DFT results

At the PET-MAD-S 1.6 (machine-learned potential) level, CaAlSiH [P3m1] shows a formation energy per atom of -0.46 eV atom⁻¹.

At the r2SCAN+rVV10 level, lanthanum iridium silicide (LaIrSi3) [I4mm, No. 107] (remark: doubtful: it includes the strain energy of another functional's geometry) shows a formation energy per atom of -0.91 eV atom⁻¹.

At the PBEsol level, scandium indium aluminum nitride (ScInAlN3) [P3m1, No. 156] shows a formation energy per atom of -1.01 eV atom⁻¹.

At the r2SCAN+D3(BJ) level, Ba4Te3S [Pm-3m, No. 221] shows a formation energy per atom of -2.16 eV atom⁻¹.

According to PET-MAD-S 1.6 (machine-learned potential), the Ti-Mo-Ru compound Ti2MoRu [P4/mmm, No. 123] has a formation energy per atom of -0.47 eV atom⁻¹.

At the PBEsol level, indium aluminum nitride (InAl2N3) [I-4m2, No. 119] shows a formation energy per atom of -0.96 eV atom⁻¹.

At the WC level, TaRuRhCu [P4mm] shows a formation energy per atom of -0.28 eV atom⁻¹.

At the PBEsol level, NaHF2 [R-3m, No. 166] shows a formation energy per atom of -2.29 eV atom⁻¹. In the lab, it shows a formation enthalpy of -216.6 kcal/mol, or -2.348 eV/atom (298 K).